Simulation summary

We ran PET-OMat-S+D3(BJ) (machine-learned potential) on the layered hexagonal aluminium nitride(10-10) surface in P6_3/mmc (17.2 Å thick) and found that its surface energy is 2.33 J/m².
We ran r²SCAN on trigonal Ga2PAs in P3m1 and found that its volume is 21.5 Å³ per atom.
We ran PBEsol on a neutral Al monovacancy (next to 6 Al, 4 Ir and 4 Ni) in tetragonal IrPtNiAl3 in P4mm (simulation box of 24 atoms) and found that its mean outward shift of the defect site's first shell of neighbours is -0.019 Å and its largest shift of a host atom is 0.103 Å.
We ran PBEsol on a slab model of the (001) surface of nickel monogermanide (ca. 12 Å thick, outermost germanium exchanged for aluminum) and found that its mean distance to the nearest neighbour is 2.320 Å, its height between the outermost atoms is 9.901 Å and its distance from a replaced site to the nearest atom of the rest of the film is 2.309 Å.
When an As substitutional on Se (site 2 of 3) in monoclinic Mo3ReS5Se3 in Pm (substituted fraction x = 1/6) is calculated with LDA (remark: doubtful), the density of states within about 0.4 eV of the Fermi level is 0.186 states/eV per atom.
When the orthorhombic HfTa2C3(0 0 1) surface in Immm (19.2 Å thick) is calculated with r2SCAN+rVV10, the work function is 4.28 eV.
We ran rVV10 on a neutral Te monovacancy (site 2 of 6) in trigonal Mo2SeTe3 in P3m1 (simulation box of 36 atoms) and found that its net spin moment of the cell is 2 μB and its largest spin moment on one atom is 0.534 μB.
We ran PBEsol+D3(BJ) on a nanosheet of monoclinic BiSb3Se2Te4 in Cm (layer number N = 1) and found that its electron affinity is 4.37 eV.